Computed values

[PBEsol on r2SCAN+rVV10 geometries] free-standing Hf₀.₅Zr₀.₅O₂ slab (parent phase: polar orthorhombic Pca21, orientation: (001), cation layers: 8), polar axis c, Hf and Zr in alternate planes, with 2 H2O taken up on each face and 1 × (H⁺ taken off on the positive face and H⁺ added on the negative face) per 26 Å² cell (remark: not checked against measurements): surface energy (mean of both faces, relative to the crystal and free H2O at 0 K) = -0.29 J/m², energy relative to the bulk monoclinic (P21/c) phase and free H2O at 0 K = -4.5 meV per cation, energy of the crystal that it was cut from relative to the bulk monoclinic (P21/c) phase = 55.8 meV per cation
[LDA on r2SCAN+rVV10 geometries] a free-standing (111) film of 5 cation layers cut from cubic (Fm-3m) ZrO2, in-plane lattice relaxed, with areas as cut, bare, held to its symmetry (remark: not checked against measurements; keeps its phase only while its symmetry is held): surface energy (mean of both faces) = 1.04 J/m², energy relative to the bulk monoclinic (P21/c) phase = 386.3 meV per cation, magnitude of the difference between its faces' vacuum levels = 0.00 eV